Ti4InPb [Amm2], 1 + 1 superlattice by r²SCAN -> mean distance from In to its 10 nearest neighbours 2.950 Å